Computed values

## tetragonal Cs2NiBrCl5 in I4mm, Te substituting for Br (Te_Br), 1 of 4 replaced
GAM results
net spin moment of the cell: 3.003 μB
largest spin moment on one atom: 0.670 μB

## triclinic aluminum bromide (AlBr4) in P-1, neutral H interstitial (H_i), supercell size: 30 atoms
r2SCAN+D3(BJ) results
net spin moment of the cell: 1 μB

## CaO (calcia), Te substituting for Ca (Te_Ca), 1 of 16 replaced
TASK results
remark: doubtful: the run may have ended in a false, metastable or unconverged electronic or spin state
net spin moment of the cell: 2 μB
largest spin moment on one atom: 0.813 μB

## MnTiF6 in Fm-3m, Cl substituting for F, 1 in 24
BEEF-vdW results
net spin moment of the cell: 20 μB
largest spin moment on one atom: 4.590 μB